fluorcaphite (SrCa<sub>4</sub>(PO<sub>4</sub>)<sub>3</sub>F) was studied in r²SCAN, where its m<sub>e</sub>* (∥ ab) equals 0.53 mₑ and its electron effective mass along [001] equals 0.52 mₑ.

Within r²SCAN, K3Si(NO3)F6 [P63/mmc] is found to have a m<sub>e</sub>* (∥ ab) of 6.6 mₑ and an electron effective mass along [001] of 13 mₑ.

Within r²SCAN, BeP [C2/m] is found to have an electron effective mass along [010] of 0.37 mₑ, an electron effective mass m<sub>e</sub>* at 17° from a of 0.38 mₑ and a m<sub>e</sub>* at 17° from the ab-plane normal of 0.44 mₑ.

Within r²SCAN+U+rVV10, Na<sub>2</sub>HgMnBr<sub>6</sub> [R3, No. 146] is found to have a m<sub>e</sub>* (∥ ab) of 0.56 mₑ and an electron effective mass along [001] of 0.44 mₑ.

Within r²SCAN+rVV10, CuAlTe2 [Pm] is found to have an electron effective mass m<sub>e</sub>* at 34° from c of 0.33 mₑ, an electron effective mass along [010] of 0.59 mₑ and a conduction-band effective mass 34° off the bc-plane normal of 0.74 mₑ.

Within r²SCAN+rVV10, RbNa<sub>5</sub>P<sub>2</sub> [Immm, No. 71] is found to have an electron effective mass along [100] of 0.14 mₑ, an electron effective mass along [010] of 0.15 mₑ and an electron effective mass along [001] of 0.15 mₑ.

C<sub>14</sub>H<sub>18</sub>Cl<sub>2</sub>N<sub>2</sub>O<sub>2</sub>Ti [Cc, No. 9] was studied in r²SCAN+rVV10, where its electron effective mass at 5° from [101] equals 17 mₑ, its electron effective mass m<sub>e</sub>* at 24° from a equals 20 mₑ and its electron effective mass along [010] equals 22 mₑ.

Within r²SCAN+rVV10, LaS<sub>2</sub>Br<sub>2</sub> [C2/m, No. 12] is found to have an electron effective mass along [101] of 3.4 mₑ and an electron effective mass at 5° from [10−1] of 32 mₑ.

C<sub>14</sub>H<sub>11</sub>ClO<sub>2</sub> [P-1, No. 2] was studied in r²SCAN+rVV10, where its electron effective mass along [10−1] equals 2.8 mₑ.

Within r²SCAN+U, CdCoPuO<sub>6</sub> [P-31c, No. 163] is found to have a m<sub>e</sub>* (∥ ab) of 9.8 mₑ.

Within r²SCAN+rVV10, C<sub>26</sub>H<sub>10</sub>F<sub>2</sub>N<sub>4</sub>Se<sub>2</sub> [P-1, No. 2] is found to have a conduction-band effective mass 7° off the bc-plane normal of 0.84 mₑ, an electron effective mass at 8° from [01−1] of 2.8 mₑ and an electron effective mass at 5° from [011] of 29 mₑ.

PbAsF<sub>5</sub> [P1, No. 1] was studied in r²SCAN, where its electron effective mass at 7° from [1−10] equals 0.85 mₑ, its electron effective mass at 14° from [110] equals 1.9 mₑ and its m<sub>e</sub>* at 14° from the ab-plane normal equals 5.2 mₑ.

Ra2SrCl6 [Immm] was studied in r²SCAN+rVV10, where its electron effective mass along [010] equals 0.38 mₑ, its electron effective mass along [001] equals 0.39 mₑ and its electron effective mass along [100] equals 0.40 mₑ.

K<sub>3</sub>LaY<sub>2</sub>Se<sub>6</sub> [C2/m, No. 12] was studied in r²SCAN+rVV10, where its electron effective mass along [010] equals 0.54 mₑ, its electron effective mass m<sub>e</sub>* at 3° from a equals 0.55 mₑ and its m<sub>e</sub>* at 3° from the ab-plane normal equals 0.73 mₑ.

Within r²SCAN+U, Na<sub>2</sub>CaWF<sub>8</sub> [Pmmm, No. 47] is found to have an electron effective mass along [100] of 0.67 mₑ and an electron effective mass along [010] of 28 mₑ.

Within r²SCAN+U+rVV10, Cs<sub>3</sub>FeCl<sub>5</sub> [I4/mcm, No. 140] is found to have an electron effective mass along [001] of 12 mₑ.